Computed values

DFT-PBEsol run on Fe2CoNi (P4/mmm), +1% biaxial strain in the (001) plane finished: calculated bandgap energy = 0.00 eV